Calculated properties

Cu2SnS3 (Cc), pressure: 3 GPa | r2SCAN meta-GGA | lowest zone-center optical phonon frequency (negative if imaginary): 53.82 cm^-1
LuAlTa2O8 (Imm2) | MACE-MPA-0 (machine-learned potential) (remark: without LO-TO splitting) | top zone-centre optical mode: 823 cm^-1